* ordered Hg₀.₅Zn₀.₅Te in No. 115: Stillinger-Weber (force field) cell volume per atom 31 Å³ per atom
* Li₄RaSb₂ in No. 166, +1% biaxial strain in the (0001) plane: PBEsol lowest optical phonon frequency at Γ (imaginary shown as negative) 58.59 cm-1